Simulation summary

1. BSG (Si₃₀B₈O₇₂, B:Si = 4:15), reaction B-O + HCl → B-Cl + H-O of one molecule with one B-O bond, at one 1.37 Å bond picked as typical, with the attacked B bonded to 3 O, and the leaving O to 1 B and 1 Si at an angle of 131° to the bond: transition-state theory on r2SCAN+rVV10 (remark: not checked against measurements; the glass is a bond-switching model; may be several orders of magnitude too high; the highest of 2 saddles; no tunnelling or back reaction) log10 of the rate constant in s⁻¹ from the pre-reaction complex at 25 °C -4.9, log10 of the reaction rate per bond in s⁻¹ at 25 °C, in equilibrium with the gas at 1 bar -9.3
2. outward diffusion of B at the Mo/Si-terminated tetragonal MoSi2(110) surface, 1.9 B atoms/nm², from its most stable site 2.15 to 4.3 Å deep to that up to 2.15 Å deep: BEEF-vdW + harmonic transition-state theory on rescaled rev-vdW-DF2 geometries and vibrations (remark: not checked against measurements; a lower minimum on the inner side makes the barrier from there higher; the saddle leads to a state with a displaced host atom) common logarithm of the first-order rate constant (s⁻¹) at 200 °C 0.8, common logarithm of the first-order rate constant (s⁻¹) at 300 °C 3.0, common logarithm of the first-order rate constant (s⁻¹) at 400 °C 4.5
3. OSG (SiCOH) with one methyl group per three Si atoms (modeled as Si₃₀C₁₀O₅₅H₃₀), reaction Si-O + CH3OH → Si-OCH3 + H-O of one molecule with one Si-O bond, at one 1.64 Å bond picked as typical, with the attacked Si bonded to 3 O and 1 C, and the leaving O to 2 Si at an angle of 132° to the bond: transition-state theory on r2SCAN+rVV10 (remark: not checked against measurements; the glass is a bond-switching model; may be several orders of magnitude too high; no tunnelling or back reaction) log10 of the rate constant in s⁻¹ from the pre-reaction complex at 25 °C -14.9, log10 of the reaction rate per bond in s⁻¹ at 25 °C, in equilibrium with the gas at 1 bar -15.4
4. S in-diffusion at Sc-terminated ScSi(010), axes c < a < b, 1.7 S atoms/nm², from its most stable site on the surface to that up to 2.15 Å deep: RPBE + harmonic transition-state theory on rescaled rev-vdW-DF2 geometries and vibrations (remark: not checked against measurements; run without spin, though it may be magnetic; a whole plane shifted sideways, so it may depend on the slab's size; a lower route may have been missed; the saddle leads to a state with a displaced host atom) common logarithm of the first-order rate constant (s⁻¹) at 200 °C -29.5, common logarithm of the first-order rate constant (s⁻¹) at 300 °C -22.3, common logarithm of the first-order rate constant (s⁻¹) at 400 °C -17.2
5. La₂Si₂O₇ (amorphous), reaction Si-O + H2 → Si-H + H-O of one molecule with one Si-O bond, at one 1.61 Å bond picked as typical, with the attacked Si bonded to 4 O, and the leaving O to 1 Si and 2 La at angles of 100° and 143° to the bond: transition-state theory on r2SCAN+rVV10 (remark: not checked against measurements; a learned potential made the glass; the search is unsure in glasses with a metal; includes the molecule's move from another atom, where it may react more easily; the attacked bond doesn't fully break; no tunnelling or back reaction) log10 of the rate constant in s⁻¹ from the pre-reaction complex at 400 °C 0.6, log10 of the rate constant in s⁻¹ from the pre-reaction complex at 900 °C 5.8
6. inward diffusion of O at the TiN(100) surface, 1.4 O atoms/nm², from its most stable site on the surface to that up to 2.15 Å deep: r2SCAN+rVV10 + harmonic transition-state theory on rescaled rev-vdW-DF2 geometries and vibrations (remark: not checked against measurements) common logarithm of the first-order rate constant (s⁻¹) at 200 °C -25.6, common logarithm of the first-order rate constant (s⁻¹) at 300 °C -19.0, common logarithm of the first-order rate constant (s⁻¹) at 400 °C -14.3
7. hydrogenated amorphous silicon carbonitride (SiCN:H) with 21% H (modelled as Si46N32C26H28), reaction Si-N + H2 → Si-H + H-N of one molecule with one Si-N bond, at one 1.84 Å bond picked for a low product, with the attacked Si bonded to 1 N and 3 C, and the leaving N to 3 Si at angles of 84° and 132° to the bond: transition-state theory on r2SCAN+rVV10 (remark: not checked against measurements; the glass is a bond-switching model; this glass's gap and easiest reactions may be those of defects; no tunnelling or back reaction) log10 of the rate constant in s⁻¹ from the pre-reaction complex at 400 °C 0.0, log10 of the reaction rate per bond in s⁻¹ at 400 °C, in equilibrium with the gas at 1 bar -3.0, log10 of the rate constant in s⁻¹ from the pre-reaction complex at 900 °C 4.1, log10 of the reaction rate per bond in s⁻¹ at 900 °C, in equilibrium with the gas at 1 bar 1.2
8. La₂O₃ (amorphous), reaction La-O + NH3 → La-NH2 + H-O of one molecule with one La-O bond, at one 2.36 Å bond picked as typical, with the attacked La bonded to 6 O, and the leaving O to 4 La at angles of 100°, 120° and 133° to the bond: transition-state theory on r2SCAN+rVV10 (remark: not checked against measurements; a learned potential made the glass; other bonds change too; may be several orders of magnitude too high; the search is unsure in glasses with a metal; includes the molecule's move from another atom, where it may react more easily; the attacked bond doesn't fully break; a higher saddle may lie on the way; no tunnelling or back reaction) log10 of the rate constant in s⁻¹ from the pre-reaction complex at 25 °C 2.2
9. F migration (outward) at ZrSi₂(021) (Si termination), axes c < a < b, 1.6 F atoms/nm², from its most stable site 2.58 to 5.16 Å deep to that up to 2.58 Å deep: rev-vdW-DF2 + harmonic transition-state theory (remark: not checked against measurements; the saddle leads to a state with a displaced host atom) common logarithm of the first-order rate constant (s⁻¹) at 200 °C 9.4, common logarithm of the first-order rate constant (s⁻¹) at 300 °C 10.0, common logarithm of the first-order rate constant (s⁻¹) at 400 °C 10.5
10. Zr₂Al₂O₇ (amorphous), reaction Zr-O + HBr → Zr-Br + H-O of one molecule with one Zr-O bond, at one 2.19 Å bond picked as typical, with the attacked Zr bonded to 7 O, and the leaving O to 1 Al and 3 Zr at angles of 101°, 105° and 114° to the bond: transition-state theory on r2SCAN+rVV10 (remark: not checked against measurements; a learned potential made the glass; other bonds change too; may be several orders of magnitude too high; the search is unsure in glasses with a metal; the highest of 2 saddles; the attacked bond doesn't fully break; no tunnelling or back reaction) log10 of the rate constant in s⁻¹ from the pre-reaction complex at 25 °C 9.3, log10 of the reaction rate per bond in s⁻¹ at 25 °C, in equilibrium with the gas at 1 bar -68.9
11. N migration at Ru(10-11) (toward the bulk), the most weakly bound atom of an adsorbed layer of 10.6 N atoms/nm² (7 per cell), with the others left on the surface, from its most stable site on the surface to that up to 2.15 Å deep: rev-vdW-DF2 + harmonic transition-state theory (remark: not checked against measurements; metastable, as a structure with two adatoms bonded lies lower; the highest saddle may be that of a move along the surface) common logarithm of the first-order rate constant (s⁻¹) at 200 °C -2.5, common logarithm of the first-order rate constant (s⁻¹) at 300 °C 0.1, common logarithm of the first-order rate constant (s⁻¹) at 400 °C 2.0
12. SiOCN (amorphous, 11 at% H, model formula Si₄₀O₄₀N₁₈C₁₀H₁₄), reaction Si-C + H2S → Si-SH + H-C of one molecule with one Si-C bond, at one 2.03 Å bond picked for a low transition state, with the attacked Si bonded to 1 O, 1 N and 2 C, and the leaving C to 4 Si at angles of 99°, 115° and 116° to the bond: transition-state theory on r2SCAN+rVV10 (remark: not checked against measurements; the glass is a bond-switching model; may be several orders of magnitude too high; the highest of 2 saddles; no tunnelling or back reaction) log10 of the rate constant in s⁻¹ from the pre-reaction complex at 25 °C -20.1, log10 of the reaction rate per bond in s⁻¹ at 25 °C, in equilibrium with the gas at 1 bar -20.1
13. inward diffusion of Si at the Pt(111) surface, 2.1 Si atoms/nm², from its most stable site on the surface to that up to 2.15 Å deep: r2SCAN+rVV10 + harmonic transition-state theory on rescaled rev-vdW-DF2 geometries and vibrations (remark: not checked against measurements; a lower route may have been missed; the saddle leads to a state with a displaced host atom) common logarithm of the first-order rate constant (s⁻¹) at 200 °C 4.1, common logarithm of the first-order rate constant (s⁻¹) at 300 °C 5.5, common logarithm of the first-order rate constant (s⁻¹) at 400 °C 6.6
14. amorphous GeS2, reaction Ge-S + HBr → Ge-Br + H-S of one molecule with one Ge-S bond, at one 2.27 Å bond picked as typical, with the attacked Ge bonded to 4 S, and the leaving S to 2 Ge at an angle of 82° to the bond: transition-state theory on r2SCAN+rVV10 (remark: not checked against measurements; a learned potential made the glass; may be several orders of magnitude too high; rough, as the saddle's unstable mode wasn't resolved; no tunnelling or back reaction) log10 of the rate constant in s⁻¹ from the pre-reaction complex at 25 °C -6.4, log10 of the reaction rate per bond in s⁻¹ at 25 °C, in equilibrium with the gas at 1 bar -8.4
15. Y₂Si₂O₇ (amorphous), reaction Y-O + NH3 → Y-NH2 + H-O of one molecule with one Y-O bond, at one 2.26 Å bond picked for a low transition state and for a low product, with the attacked Y bonded to 8 O, and the leaving O to 1 Si and 2 Y at angles of 98° and 141° to the bond: transition-state theory on r2SCAN+rVV10 (remark: not checked against measurements; a learned potential made the glass; other bonds change too; the search is unsure in glasses with a metal; the attacked bond doesn't fully break; no tunnelling or back reaction) log10 of the rate constant in s⁻¹ from the pre-reaction complex at 400 °C 7.9, log10 of the reaction rate per bond in s⁻¹ at 400 °C, in equilibrium with the gas at 1 bar 4.8, log10 of the rate constant in s⁻¹ from the pre-reaction complex at 900 °C 10.1, log10 of the reaction rate per bond in s⁻¹ at 900 °C, in equilibrium with the gas at 1 bar 4.9
16. outward diffusion of H at the Si/Ti-terminated C54-TiSi2(131) surface, axes a < b < c, the most weakly bound atom of an adsorbed layer of 9.5 H atoms/nm² (7 per cell), with the others left on the surface, from its most stable site up to 2.15 Å deep to that on the surface, no tunneling: BEEF-vdW + harmonic transition-state theory on rescaled rev-vdW-DF2 geometries and vibrations (remark: not checked against measurements) common logarithm of the first-order rate constant (s⁻¹) at 200 °C 11.2, common logarithm of the first-order rate constant (s⁻¹) at 300 °C 11.5, common logarithm of the first-order rate constant (s⁻¹) at 400 °C 11.8
17. Hf₂Si₂O₅N₂ (amorphous), reaction Hf-N + H2 → Hf-H + H-N of one molecule with one Hf-N bond, at one 2.46 Å bond picked as typical, with the attacked Hf bonded to 5 O and 3 N, and the leaving N to 1 Si and 3 Hf at angles of 94°, 94° and 127° to the bond: transition-state theory on r2SCAN+rVV10 (remark: not checked against measurements; a learned potential made the glass; the search is unsure in glasses with a metal; rough, as the saddle's unstable mode wasn't resolved; a higher saddle may lie on the way; no tunnelling or back reaction) log10 of the rate constant in s⁻¹ from the pre-reaction complex at 400 °C 4.2, log10 of the reaction rate per bond in s⁻¹ at 400 °C, in equilibrium with the gas at 1 bar -10.3, log10 of the rate constant in s⁻¹ from the pre-reaction complex at 900 °C 7.3, log10 of the reaction rate per bond in s⁻¹ at 900 °C, in equilibrium with the gas at 1 bar -3.5
18. outward migration of nitrogen at the Si/Ti-terminated (210) surface of TiSi, axes b < c < a, the most weakly bound atom of an adsorbed layer of 10.3 N atoms/nm² (10 per cell), with the others left on the surface, from its most stable site up to 2.15 Å deep to that on the surface: BEEF-vdW + harmonic transition-state theory on rescaled rev-vdW-DF2 geometries and vibrations (remark: not checked against measurements; the layer reconstructs the surface, and other reconstructions may be lower) common logarithm of the first-order rate constant (s⁻¹) at 200 °C -6.2, common logarithm of the first-order rate constant (s⁻¹) at 300 °C -2.8, common logarithm of the first-order rate constant (s⁻¹) at 400 °C -0.5
19. B migration (outward) at NiSi₂(111) (Si termination), 2.0 B atoms/nm², from its most stable site up to 2.58 Å deep to that on the surface: rev-vdW-DF2 + harmonic transition-state theory (remark: not checked against measurements; a host atom moved far off its site; metastable, as a structure with a displaced host atom lies lower; a lower route may have been missed; a lower minimum on the inner side makes the barrier from there higher; rough, as the saddle is mainly a motion of other atoms; the saddle leads to a state with a displaced host atom) common logarithm of the first-order rate constant (s⁻¹) at 200 °C 9.5, common logarithm of the first-order rate constant (s⁻¹) at 300 °C 10.2, common logarithm of the first-order rate constant (s⁻¹) at 400 °C 10.6
20. out-diffusion of hydrogen at the (100) face of tungsten, 1.2 H atoms/nm², from its most stable site 2.15 to 4.3 Å deep to that up to 2.15 Å deep, no tunneling: BEEF-vdW + harmonic transition-state theory on rescaled rev-vdW-DF2 geometries and vibrations (remark: the same calculation in rev-vdW-DF2 missed its lab check) common logarithm of the first-order rate constant (s⁻¹) at 200 °C 9.9, common logarithm of the first-order rate constant (s⁻¹) at 300 °C 10.5, common logarithm of the first-order rate constant (s⁻¹) at 400 °C 10.9
21. outward migration of O at the γ-TiAl(110) surface with Al termination, indices of the four-atom cell, the most weakly bound atom of an adsorbed layer of 10.2 O atoms/nm² (7 per cell), with the others left on the surface, from its most stable site up to 2.15 Å deep to that on the surface: rev-vdW-DF2 + harmonic transition-state theory (remark: not checked against measurements; metastable, as a structure with another adatom moved lies lower; a lower minimum on the inner side makes the barrier from there higher; the saddle leads to a state with another adatom moved) common logarithm of the first-order rate constant (s⁻¹) at 200 °C 6.6, common logarithm of the first-order rate constant (s⁻¹) at 300 °C 7.8, common logarithm of the first-order rate constant (s⁻¹) at 400 °C 8.6
22. out-diffusion of sulfur at the (111) face of palladium, 1.7 S atoms/nm², from its most stable site up to 2.15 Å deep to that on the surface: rev-vdW-DF2 + harmonic transition-state theory (remark: not checked against measurements; a host atom moved far off its site) common logarithm of the first-order rate constant (s⁻¹) at 200 °C 8.5, common logarithm of the first-order rate constant (s⁻¹) at 300 °C 9.3, common logarithm of the first-order rate constant (s⁻¹) at 400 °C 9.8
23. SiBCN (amorphous, 8 at% H, model formula Si₂₈B₂₄N₅₄C₈H₁₀), reaction B-N + CH3OH → B-OCH3 + H-N of one molecule with one B-N bond, at one 1.51 Å bond picked as typical, with the attacked B bonded to 2 N and 1 C, and the leaving N to 1 B and 2 Si at angles of 124° and 140° to the bond: transition-state theory on r2SCAN+rVV10 (remark: not checked against measurements; the glass is a bond-switching model; this glass's gap and easiest reactions may be those of defects; the attacked bond doesn't fully break; no tunnelling or back reaction) log10 of the rate constant in s⁻¹ from the pre-reaction complex at 400 °C -8.7, log10 of the reaction rate per bond in s⁻¹ at 400 °C, in equilibrium with the gas at 1 bar -12.1, log10 of the rate constant in s⁻¹ from the pre-reaction complex at 900 °C -0.4, log10 of the reaction rate per bond in s⁻¹ at 900 °C, in equilibrium with the gas at 1 bar -5.5
24. Si₄₀C₄₄H₆₀ model of a-SiC:H at 42 at% H, reaction Si-C + H2S → Si-SH + H-C of one molecule with one Si-C bond, at one 1.89 Å bond picked for a low product, with the attacked Si bonded to 4 C, and the leaving C to 1 H and 3 Si at angles of 84°, 113° and 116° to the bond: transition-state theory on r2SCAN+rVV10 (remark: not checked against measurements; the glass is a bond-switching model; may be several orders of magnitude too high; the highest of 2 saddles; rough, as the saddle's unstable mode wasn't resolved; no tunnelling or back reaction) log10 of the rate constant in s⁻¹ from the pre-reaction complex at 25 °C -16.2, log10 of the reaction rate per bond in s⁻¹ at 25 °C, in equilibrium with the gas at 1 bar -28.2
25. O migration at Rh(111) (toward the bulk), the most weakly bound atom of an adsorbed layer of 14.2 O atoms/nm² (8 per cell), with the others left on the surface, from its most stable site up to 2.15 Å deep to that 2.15 to 4.3 Å deep: BEEF-vdW + harmonic transition-state theory on rescaled rev-vdW-DF2 geometries and vibrations (remark: not checked against measurements) common logarithm of the first-order rate constant (s⁻¹) at 200 °C -3.2, common logarithm of the first-order rate constant (s⁻¹) at 300 °C -0.4, common logarithm of the first-order rate constant (s⁻¹) at 400 °C 1.7